formula	space group	case	method	result
MgCd₂ZnTe₄	Pm, no. 6	-	DFT-PBEsol	cell length a 7.799 Å; lattice parameter b 4.496 Å; length of lattice vector c 7.832 Å
SnGe₅Se₃Te₃	Cm, no. 8	In-on-Ge substitution (site 2 of 5), with 10% indium	DFT (r2SCAN)	cell length a 15.00 Å; lattice parameter b 4.109 Å; length of lattice vector c 12.03 Å; avg. dopant–NN distance (3 neighbors) 2.862 Å; ΔV_atom/V_atom 0.882 %
CaAg₂TeSe₄	Imma, no. 74	-	DFT (r2SCAN)	cell length a 8.059 Å; lattice parameter b 8.169 Å; length of lattice vector c 11.62 Å; theoretical density 6.074 g/cm3; average distance from each atom to its closest neighbor 2.847 Å; closest atom–atom distance 2.823 Å
LaAlGe (lanthanum aluminum germanide)	P6₃/mmc, no. 194	-	DFT (r2SCAN)	cell length a 4.279 Å; length of lattice vector c 17.94 Å